Simulation summary

At the r2SCAN meta-GGA level, the (100) surface plane of Zr₃TiMo₂N₆ (C2/m) (15.5 Å thick film) shows a density of states within about 0.2 eV of the Fermi energy of 0.656 states/eV per atom.

According to r2SCAN meta-GGA, a (110) thin film of CrZn₄ (thickness ≈ 13 Å, indexed as {210} in the underlying cubic cell) has a density of states within about 0.2 eV of the Fermi energy of 0.307 states/eV per atom and a spin polarization ratio near the Fermi energy of -13.39 %.

At the r2SCAN+rVV10 level, the (0001) surface plane of MoPt₃Pd₃ (P6₃/m) (4.5 Å thick film) shows a density of states within about 0.2 eV of the Fermi energy of 1.116 states/eV per atom.

According to BEEF-vdW, the (10-10) surface of Ti5Co (P63/mmc) (14.1 Å film) has a density of states within about 0.2 eV of the Fermi energy of 1.242 states/eV per atom.